Computed values

With DD-RSH-CAM, we obtain for Y<sub>Al</sub> in luzonite Ga<sub>3</sub>AlAs<sub>4</sub> in P-43m (chemically ordered alloy) a shortest Y–As separation, defect charge 0 of 2.72 angstrom and a displacement of Y from the lattice site in charge state 0 of 0.04 angstrom.